Simulation summary

Crystal, Symmetry, Case, Functional, Remark, Result
Lu2BiO2, I4/mmm, "(101) surface, 10.9 Å film", r2SCAN meta-GGA, doubtful, work function 2.5 eV
Ti12Al2SnPb, "P3m1, #156", -, r2SCAN meta-GGA, -, volume 17 Å³/atom
BaMg6Zn4, "P-6m2, #187", -, HSEsol, -, volume 22 Å³/atom
YZr2Cu9, R-3m, "neutral Cu vacancy (site 1 of 3), 36-atom cell, from the pure elements", PET-OMAD-S (machine-learned potential), -, formation energy 1.6 eV
MgLaSn, I4/mmm, "(001) surface, 8.2 Å film", r2SCAN meta-GGA, -, work function 2.7 eV
CrZn6, "I4/mmm, #139", "substitutional Au impurity at the Zn site (site 1 of 2), 1 out of 24", r2SCAN meta-GGA, -, lattice constant a 5.343 Å; lattice constant c 7.582 Å; mean distance from the doped site to its 10 nearest neighbours 2.698 Å; change in volume per atom 1.252 %
AgAuS, P21/m, "As substituting for S, 1 in 12", HSE06+D3(BJ), -, calculated widest gap near the Fermi level 0.427 eV; calculated gap between filled and empty levels 0.000 eV
MgLa2Sn9, "P4/mmm, #123", "neutral antisite Mg on the Sn sublattice (site 2 of 4), vs. pure elements, 24 atoms/cell", PET-OMAD-S (machine-learned potential), -, formation energy -0.1 eV
AgCu2PS4, "Pmn2_1, #31", "substitutional Pd impurity at the Cu site, with 12.5% palladium", PBEsol+DMFT, -, largest lasting moment of a d shell in the paramagnet 0.027 μB; largest instantaneous moment of a d shell 0.467 μB
ScSeS, C2/m, "(001) surface, 15.1 Å film", DFT (PBEsol), -, electron affinity 4.4 eV
K2Sb2SeTe3, "P1, #1", "substitutional Bi impurity at the Te site (site 2 of 3), 1 out of 12", HSE06 hybrid DFT, -, calculated widest gap near the Fermi level 0.900 eV; calculated gap between filled and empty levels 0.900 eV; net spin moment of the cell 1 μB; largest spin moment on one atom 0.425 μB
ordered In0.5Ga0.5Se, "Pmma, #51", "two-dimensional structure, 1 layer thick", DFT-LDA, -, ionization potential 5.8 eV
Mg2Pt3Si, "R-3m, #166", -, DFT (PBEsol), -, calculated band gap 0.0 eV
dicalcium aluminate, "Ima2, #46", "substitutional Na impurity at the Ca site, 1 out of 8", AM05, doubtful: it includes the strain energy of another functional's geometry, substitution energy 4.5 eV
ordered GaP0.75As0.25, "P222_1, #17", "neutral Ga vacancy (next to 1 As and 3 P), 32-atom simulation cell", r2SCAN meta-GGA, -, mean outward shift of the defect site's first shell of neighbours -0.064 Å; largest shift of a host atom 0.185 Å
Sr2HfPbO6(010), "P2_1/c, #14", film thickness 11.8 Å, vdW-DF-C09, -, ionization potential 5.9 eV